## Al(N(CH3)2)2(MeCp) adsorbed on Al/Sc-terminated Al3Sc(111)
rev-vdW-DF2 results
minimum Al-Al bond length between adsorbate and surface: 2.67 angstrom
shortest Al–Sc bond length between adsorbate and surface: 3.00 angstrom
shortest N–Al bond length between adsorbate and surface: 2.10 angstrom
shortest N–Sc bond length between adsorbate and surface: 2.42 angstrom
length of the longest C-C bond within the adsorbed species: 1.49 angstrom
intra-adsorbate Al–C bond length: 2.08 angstrom